{"formula": "La5Ag2Sb", "sg": "I4/mcm", "case": "Cu substituting for Ag, 1 in 8", "xc": "r2SCAN", "ΔE_sub [eV]": 0.2}
{"formula": "KO3Br", "sg": "R3m, no. 160", "xc": "r2SCAN", "unit-cell edge length a [angstrom]": 5.957, "c-axis length [angstrom]": 8.195, "mass per unit volume [g/cc]": 3.303, "avg. NN distance r_NN [angstrom]": 1.915, "minimum atomic pair distance r_min [angstrom]": 1.673, "experiment": "a = 6.015, c = 8.142 Å (KBrO3 type), density 3.24 g/cm³"}
{"formula": "Hf2Y2N3", "sg": "C2/m, no. 12", "xc": "PBEsol", "mean density of states in a window of roughly ±0.4 eV centred on E_F [states/eV per atom]": 0.354}
{"formula": "NiLaP", "sg": "P6_3/mmc, no. 194", "case": "O at the P position, 1 of 12 replaced", "xc": "PBEsol", "mean density of states in a window of roughly ±0.4 eV centred on E_F [states/eV per atom]": 0.536}
{"formula": "Mg4ZnGa", "sg": "P4/mmm", "case": "(110) surface, 6.9 Å film", "xc": "vdW-DF-C09", "remark": "doubtful", "mean density of states in a window of roughly ±0.2 eV centred on E_F [states/eV per atom]": 0.456}
{"formula": "In2CoZr4Hf2", "sg": "Amm2, no. 38", "xc": "PET-OMat-S (machine-learned potential)", "Hill shear modulus [GPa]": 45.71, "Hill-averaged Young's modulus [GPa]": 118.5, "maximum zone-centre phonon frequency ω_max of the modelled cell [cm^-1]": 208.7, "Zr6CoIn2–Hf6CoIn2 mixing energy (P-62m endmembers as reference) [meV/atom]": 11.82, "ν_VRH": 0.296, "isotropic aggregate V_P [km/s]": 4.246}
{"formula": "AlZr4N3", "sg": "P6_3/mmc, no. 194", "case": "neutral vacant N site (site 1 of 2), cell size N_atoms = 48", "xc": "LDA", "mean density of states in a window of roughly ±0.4 eV centred on E_F [states/eV per atom]": 0.306}
{"formula": "SmN", "sg": "Fm-3m", "xc": "PBEsol", "mean density of states in a window of roughly ±0.4 eV centred on E_F [states/eV per atom]": 3.244, "spin polarization around the Fermi energy [%]": 99.67, "Hill shear modulus [GPa]": 87.45, "Hill-averaged Young's modulus [GPa]": 217.0, "c11 [GPa]": 266.5, "c12 [GPa]": 76.06}